DFT results

According to MACE-MPA-0 (machine-learned potential), the (100) surface of ThGaSi [No. 119] (6.2 Å thin film) has a surface energy σ of 1.20 J m-2. At the PET-OMAD-S (machine-learned potential) level, the (001) surface of orthorhombic PdGe (9.5 Å thin film) shows a surface energy σ of 1.31 J m-2. According to PBE+D3(BJ), the (110) surface of B3 AlP (5.8 Å thin film) has a surface energy σ of 1.21 J m-2. At the PET-OMat-S (machine-learned potential) level, the (100) surface of t-HfO2 (3.5 Å thin film) shows a surface energy σ of 0.88 J m-2. According to PBEsol, the (001) surface of ZrTiO4 [No. 13] (10.2 Å thin film) has a surface energy σ of 1.10 J m-2. At the PBEsol level, the (110) surface of CoNiGeSi [No. 25] (6.7 Å thin film) shows a surface energy σ of 1.26 J m-2. According to PBEsol, the (11-20) surface of CsRbH2 [R-3m] (8.6 Å film) has a surface energy σ of 0.23 J m-2. At the r2SCAN level, the (11-20) surface of Ca2N [No. 166] (3.6 Å thin film) shows a surface energy σ of 0.70 J m-2. At the PBE level, the (110) surface of RbNaHI [No. 99] (9.2 Å thin film) shows a surface energy σ of 0.07 J m-2. At the PET-MAD-S 1.6 (machine-learned potential) level, the (010) surface of RuTeSe [No. 31] (18.5 Å thin film) shows a surface energy σ of 0.97 J m-2. According to RPBE, the (11-20) surface of Ca2NI [No. 166] (3.8 Å thin film) (remark: doubtful: it includes the strain energy of another functional's geometry) has a surface energy σ of 0.21 J m-2. At the LDA level, the (11-20) surface of MgZnSe2 [No. 156] (6.1 Å thin film) (remark: doubtful: it includes the strain energy of another functional's geometry) shows a surface energy σ of 0.56 J m-2.